compound	system	functional	remark	result
clean Ru(0001) surface	bis(ethylcyclopentadienyl)ruthenium adsorbed on a full inhibitor layer of p-toluidine (bound by toluidine → C7H8N* + ½ H2; 1.9 per nm²), 1.57 nm² supercell	transition-state theory on optB88-vdW//r2SCAN+rVV10	not checked against measurements; with estimated vibrations	Arrhenius activation energy of molecular desorption (250 °C) 0.91 eV; log10 of the rate constant of molecular desorption in s⁻¹ (150 °C) 7.4; log10 of the rate constant of molecular desorption in s⁻¹ (250 °C) 9.5; log10 of the rate constant of molecular desorption in s⁻¹ (350 °C) 10.9
θ-phase TaN(0001) capped by one monolayer of NH in the next N positions	MoF6 adsorbed, 0.89 nm² supercell	transition-state theory on rev-vdW-DF2//r2SCAN+rVV10	not checked against measurements; includes a rearrangement of the surface; its electronic state is in doubt	Arrhenius activation energy of molecular desorption (250 °C) 0.87 eV; log10 of the rate constant of molecular desorption in s⁻¹ (150 °C) 6.2; log10 of the rate constant of molecular desorption in s⁻¹ (250 °C) 8.2; log10 of the rate constant of molecular desorption in s⁻¹ (350 °C) 9.5; log10 of the rate constant of molecular desorption in s⁻¹ (450 °C) 10.4
clean Co(0001) surface	H2O adsorbed on a full inhibitor layer of (dimethylamino)trimethylsilane (bound by SiMe3(NMe2) → SiC5H14N* + ½ H2; 2.0 per nm²), 1.47 nm² supercell	transition-state theory on optB88-vdW//r2SCAN+rVV10	r2SCAN+rVV10 missed its lab check on layers' densities and losses	Arrhenius activation energy of molecular desorption (250 °C) 0.36 eV; log10 of the rate constant of molecular desorption in s⁻¹ (150 °C) 10.4; log10 of the rate constant of molecular desorption in s⁻¹ (250 °C) 11.2; log10 of the rate constant of molecular desorption in s⁻¹ (350 °C) 11.8; log10 of the rate constant of molecular desorption in s⁻¹ (450 °C) 12.1
bare Pt(111)	HfCl4 adsorbed on a full inhibitor layer of butylphosphonic acid (bound by BuPO3H2 → PC4H10O3* + ½ H2; 4.8 per nm²), less one molecule per cell,, 1.67 nm² cell	transition-state theory on optB88-vdW//r2SCAN+rVV10	not checked against measurements; the reference layer relaxed to a lower form; with estimated vibrations	Arrhenius activation energy of molecular desorption (250 °C) 2.33 eV; log10 of the rate constant of molecular desorption in s⁻¹ (150 °C) -10.5; log10 of the rate constant of molecular desorption in s⁻¹ (250 °C) -5.2; log10 of the rate constant of molecular desorption in s⁻¹ (350 °C) -1.6
H/O/TiN(111) with a full O layer on the next-layer N sites and an H:O ratio of 1:3, H sitting on O	bis(acetylacetonato)dicarbonylruthenium adsorbed, 1.62 nm² supercell	transition-state theory on r2SCAN+rVV10	not checked against measurements	Arrhenius activation energy of molecular desorption (250 °C) 1.00 eV; log10 of the prefactor of molecular desorption in s⁻¹ (250 °C) 21.5; log10 of the rate constant of molecular desorption in s⁻¹ (150 °C) 9.7; log10 of the rate constant of molecular desorption in s⁻¹ (250 °C) 11.9
clean W(110) surface	HfCl4 adsorbed on a full inhibitor layer of FC6H4NH2 (bound by FC6H4NH2 → C6H5NF* + ½ H2; 2.7 per nm²), less one molecule per cell,, 1.48 nm² supercell	transition-state theory on optB88-vdW//r2SCAN+rVV10	not checked against measurements; with estimated vibrations	Arrhenius activation energy of molecular desorption (250 °C) 1.69 eV; log10 of the rate constant of molecular desorption in s⁻¹ (150 °C) -1.8; log10 of the rate constant of molecular desorption in s⁻¹ (250 °C) 2.0; log10 of the rate constant of molecular desorption in s⁻¹ (350 °C) 4.6
clean Cu(111) surface	tetrakis(dimethylamido)hafnium adsorbed on a full inhibitor layer of 1,3-diisopropylimidazol-2-ylidene (bound by IiPr → IiPr*; 1.3 per nm²), 1.48 nm² supercell	transition-state theory on optB88-vdW//r2SCAN+rVV10	not checked against measurements; with estimated vibrations	Arrhenius activation energy of molecular desorption (250 °C) 1.03 eV; log10 of the rate constant of molecular desorption in s⁻¹ (150 °C) 6.9; log10 of the rate constant of molecular desorption in s⁻¹ (250 °C) 9.2; log10 of the rate constant of molecular desorption in s⁻¹ (350 °C) 10.8
clean TiC(100) surface	tricarbonyl(2,3-dimethylbutadiene)ruthenium adsorbed, 1.21 nm² supercell	transition-state theory on r2SCAN+rVV10	not checked against measurements	Arrhenius activation energy of molecular desorption (250 °C) 2.03 eV; log10 of the prefactor of molecular desorption in s⁻¹ (250 °C) 21.3; log10 of the rate constant of molecular desorption in s⁻¹ (150 °C) -2.8; log10 of the rate constant of molecular desorption in s⁻¹ (250 °C) 1.8; log10 of the rate constant of molecular desorption in s⁻¹ (350 °C) 4.9; log10 of the rate constant of molecular desorption in s⁻¹ (450 °C) 7.2